Formula; Symmetry; Case; Method; Remark; Substitution energy [eV]
YPtSi; Pnma, #62; Lu_Y defect, 1 of 8 replaced; HSE; -; 0.10
MoMnNi14; P4/mmm, #123; Co_Ni defect (site 1 of 5), 1 of 28 replaced; MACE-MPA-0 (machine-learned potential); -; 0.00
Ba2LaRuO6; R-3, #148; Ti_La defect, 1 of 4 replaced; PET-OMat-S (machine-learned potential); not the ground state; 0.68
Mg3VRh4; R-3m, #166; Fe_Rh defect (next to 7 Mg, 6 Rh and 1 V), 1 of 16 replaced; SevenNet-l3i5 (machine-learned potential); -; 1.51
PtPd2Al; Fmmm, #69; Pb_Al defect, 1 of 8 replaced; GGA-PBEsol; -; 2.18
Pd3In; Pm-3m; Au substituting for In, 1 in 8; HSE; doubtful: it includes the strain energy of another functional's geometry; 2.03
gamma-MoC; P-6m2, #187; P_C defect, 1 of 18 replaced; BLYP; doubtful: it includes the strain energy of another functional's geometry; 0.76
1T-HfTe2; P-3m1, #164; Mg_Hf defect, 1 of 9 replaced; r²SCAN; doubtful: it includes the strain energy of another functional's geometry; 1.73
ScInGa2O6; Cm; N substituting for O (next to 3 Ga), 1 in 18; HSE; -; 4.46
RuB2; Pmmn, #59; Ti_Ru defect, 1 of 8 replaced; DFT-LDA; doubtful: it includes the strain energy of another functional's geometry; -0.94
TlSbSe2; P1, #1; As_Se defect (site 1 of 8), 1 of 16 replaced; HSE; doubtful: it includes the strain energy of another functional's geometry; 1.51
In3AlP2As2; Amm2, #38; N_As defect, 1 of 8 replaced; GGA-PBEsol; -; 0.68
Sc2S3; -; Se_S defect (3-fold site) in a sheet, 1 of 21 replaced; GGA-PBEsol; -; 0.42
MgAl2O4; Cmcm, #63; Na_Al defect, 1 of 12 replaced; r2SCAN+D3(BJ); doubtful: it includes the strain energy of another functional's geometry; 8.63
LaPd2Al3; P6/mmm, #191; In_Pd defect, 1 of 12 replaced; r²SCAN; -; 1.57
SrMg4Zn; Pmma; Ag substituting for Mg (next to 6 Mg, 4 Sr and 2 Zn), 1 in 16; PET-OMat-S (machine-learned potential); -; -0.13